DFT results

H-terminated Si(111) (one H per surface Si atom), etch step (*Si)SiHCl2 + H2O(g) → *SiH + SiHCl2(OH)(g) (H2O breaking the last Si-Si back bond), lateral cell size: 1.15 nm² by r²SCAN+rVV10 (remark: its k-points omit Γ, so the gap may be too wide) → lowest unoccupied energy level of the slab relative to vacuum after the reaction step and removal of any gaseous product -3.62 eV